Crystal; Space group; Functional; Result
tetragonal Ni5Zn2Ge; I4/mmm, No. 139; r2SCAN; "absorption of a small sphere in water (400 to 700 nm) 22 μm²/μm³; absorption of a small sphere in water (700 to 1350 nm) 4.0 μm²/μm³"
triclinic Ba4La3F17; P1, No. 1; r2SCAN; "electrons per atom (filled shells, F 2p) 5.6; band centre from the valence band top (filled shells, F 2p) -1.77 eV"
monoclinic Sr10Pd; C2/m, No. 12; r2SCAN; "nearest neighbours (Sr–Pd) 3.01 Å; nearest neighbours (Sr–Sr) 4.26 Å"
tetragonal Mg2NiRh; P4/mmm, No. 123; r2SCAN; "interband ε2 (3 eV) 7.4; interband ε2 (5 eV) 4.5"
SrMgZnIn2; I-4m2; r2SCAN; volume 26.0 Å³ per atom
hexagonal BaPd4In6; P-6m2, No. 187; r2SCAN; resistivity times mean free path along worst axis 25.0 ×10⁻¹⁶ Ω m²
Y6GeSe2S3; C2/m; r2SCAN; "permittivity at 633 nm (ε1) 1.1; permittivity at 633 nm (ε2) 3.0"
tetragonal SmFe2Ge2; I4/mmm, No. 139; r2SCAN; "mean Bader basin volume (Sm) 18.1 Å³; mean Bader basin volume (Fe) 13.8 Å³; mean Bader basin volume (Ge) 20.1 Å³"
orthorhombic La2CuZn3; Pmm2, No. 25; r2SCAN; "plasma frequency 3.76 eV; rms Fermi velocity 3.96 ×10⁵ m/s; resistivity times mean free path 15.2 ×10⁻¹⁶ Ω m²; lowest plasma frequency 3.51 eV; highest plasma frequency 3.95 eV; resistivity times mean free path along best axis 13.7 ×10⁻¹⁶ Ω m²"
hexagonal TiAuGa; P6_3/mmc, No. 194; r2SCAN; mean spins with what they induce (Ti) 1.06 μB
monoclinic K2Y2USe6; C2/m, No. 12; r2SCAN+rVV10; net moment 0.00 μB per atom
orthorhombic Er2YbS4; Pnma, No. 62; r2SCAN; "mean Bader basin volume (Er) 14.8 Å³; mean Bader basin volume (Yb) 16.0 Å³; mean Bader basin volume (S) 28.2 Å³"